PBEsol gives Pd$_{6}$BBi$_{2}$ (#225) a D(E) averaged from about 0.4 eV below to about 0.4 eV above E$_{F}$ of 0.636 states/eV per atom.
LDA predicts that a substitutional lithium impurity at the aluminum site (LiAl) in Co$_{2}$AlSi$_{2}$ (#164) (dopant: Li, 16.7%) has a D(E) averaged from about 0.4 eV below to about 0.4 eV above E$_{F}$ of 0.419 states/eV per atom.